## 3C-gallium(III) phosphide, interstitial Cl (Clᵢ)
DD-RSH-CAM results
distance from the Cl atom to its nearest neighbour, P (charge +1): 2.17 Å
distance from the Cl atom to its nearest neighbour, Ga (charge -1): 2.39 Å

## clean (111) facet of Cu, Mo(CO)6 adsorbed, surface cell area 0.88 nm², p = 10 Pa
transition-state theory on rev-vdW-DF2//r2SCAN+rVV10 results
remark: this method missed its lab check on desorption
log10 of the equilibrium fractional coverage by the intact molecule, ignoring reactions (250 °C): -13.1

## clean (1̄11) face of ZrO₂ in the monoclinic phase, C atom (in C6H18N3Zr; bonded to 3 H and N; C-N 1.47 Å; one of 5 alike) of reacted Zr(NMe2)4 (split into C6H18N3Zr (on O and Zr) and C2H6N (on Zr)), areal coverage of 0.75 per square nanometer
HSE06 ΔSCF on r2SCAN+rVV10 geometries results
remark: not checked against measurements; other products may be lower
core-level C 1s binding-energy shift (relative to C bonded to 3 H and N in gaseous Zr(NMe2)4): -0.25 eV

## clean GaAs(001) β2(2×4), reaction Zn(CH3)2(g) → ZnCH3* + CH3* (dissociative adsorption) at the two atoms of one dimer (bare As and bare As), topmost dimer, cell area 2.55 nm²
transition-state theory on HSE06-D3(BJ)//r2SCAN+rVV10 results
remark: r2SCAN+rVV10 missed its lab check on barriers; a lower path may exist
log10 of the rate of crossing the barrier in s⁻¹ (from the gas at 1 Torr, per free site, 400 °C): -6.8
log10 of the rate of crossing the barrier in s⁻¹ (from the gas at 1 Torr, per free site, 550 °C): -5.1
log10 of the rate of crossing the barrier in s⁻¹ (from the gas at 1 Torr, per free site, 700 °C): -3.9
log10 of the rate constant of crossing the barrier in s⁻¹ (from the adsorbed state, 400 °C): -0.4
log10 of the rate constant of crossing the barrier in s⁻¹ (from the adsorbed state, 550 °C): 2.0
log10 of the rate constant of crossing the barrier in s⁻¹ (from the adsorbed state, 700 °C): 3.6

## non-crystalline In-Zn oxide of metal composition In:Zn = 1:2, In atom (neighbours O at 2.11, 2.15, 2.16 and 2.17 Å; nearest metal Zn at 3.00 Å; 1.97 Å from the defect) with the most spin in its sphere at an O vacancy (charge +1; the missing O was bonded to 2 In and 2 Zn; nearest metals In at 2.0 Å, Zn at 2.3 Å, Zn at 2.5 Å, In at 2.7 Å and Zn at 3.2 Å)
HSE06 on r2SCAN geometries results
remark: not checked against measurements; a learned potential made the glass; it may ionize in a larger cell; this method's Ga and In couplings were 30 to 70% too small in two measured radicals; the isotropic part lacks core polarization; this form is never the stable one in HSE06
isotropic ¹¹⁵In hyperfine coupling: 2159 MHz
principal ¹¹⁵In hyperfine value (smallest in size): 2084 MHz
principal ¹¹⁵In hyperfine value (middle in size): 2088 MHz
principal ¹¹⁵In hyperfine value (largest in size): 2307 MHz

## amorphous In-Ga-Zn oxide (In:Ga:Zn = 3:2:1), In atom (bonded to 4 O; 2.67 Å from the defect) at interstitial H (charge -1; as H on metal; nearest metals Ga at 1.6 Å, In at 2.5 Å, In at 2.7 Å, Ga at 3.2 Å and Ga at 3.3 Å)
LAK on r2SCAN geometries results
remark: such values missed their lab check, which had only other elements; a learned potential made the glass; usually not the lowest form at this charge; includes a lasting rearrangement of the glass; the sign means little, as η is near 1
quadrupole coupling C_Q of ¹¹⁵In: 206 MHz

## Ti(CH₃C(CH₂)CH₃)Cl₃ on Al-terminated Al₃Ti(110)
r2SCAN+rVV10//rev-vdW-DF2 results
remark: the same calculation in rev-vdW-DF2 missed its lab check
formation energy (against Ti(s), CH4(g), HCl(g) and H2(g)): -2.69 eV

## [Mg(C₆H₅O₇)(H₂O)₃]- in aqueous media, octahedral, singlet, ligand bound by 1 alcohol OH and 2 carboxyl O, protonated at coordinated alcohol O; ligand, in any protonation state: citrate
B3LYP-D4/C-PCM with 12 explicit outer waters results
mean bond length from Mg to the ligand's carboxyl O: 2.076 Å
mean bond length from Mg to the ligand's alcohol OH: 2.119 Å
mean bond length from Mg to water: 2.074 Å
number of hydrogen bonds donated to the outer waters: 6
number of hydrogen bonds accepted from the outer waters: 9